Compound	Symmetry	Functional	E_form [eV/atom]
Be2CdZn2Se5	R3m, rhombohedral	DFT-r2SCAN	-0.8